Calculated properties

(100) ordered SnS0.5Se0.5 surface (Pmn21), 8.2 Å film by PBE -> electron affinity (EA) 4.1 eV
(010) monoclinic NaOH surface (P21/m), 5.1 Å film by r2SCAN+D3(BJ) -> electron affinity (EA) 1.4 eV
BiSbSeTe2 (R3m) by PBE+D3(BJ) -> volume per atom 31 Å³ per atom
ordered Cs0.5K0.5H (R-3m), strontium substituting for cesium, 1 in 7 by PBE+D3(BJ) (remark: doubtful: the k-mesh, or the interpolation on it, may be too coarse) -> net spin magnetisation per cell 0.042 μ_B, maximum local spin moment 0.001 μ_B